{"formula": "FePtGeSi", "sg": "P21, No. 4", "xc": "PET-OMat-S (machine-learned potential)", "arithmetic mean of the Voigt and Reuss shear moduli [GPa]": 49.52, "Young's modulus (Voigt–Reuss–Hill average) [GPa]": 132.1, "Poisson's ratio from the Hill-averaged bulk and shear moduli": 0.334, "polycrystalline longitudinal sound velocity [km s⁻¹]": 4.341, "transverse sound velocity vt of the polycrystalline aggregate [km s⁻¹]": 2.166, "Debye temperature from elastic constants [K]": 301.4}
{"formula": "AlSbSeTe2", "sg": "R3m, No. 160", "xc": "DFT-LDA", "theoretical bandgap [eV]": 0.00}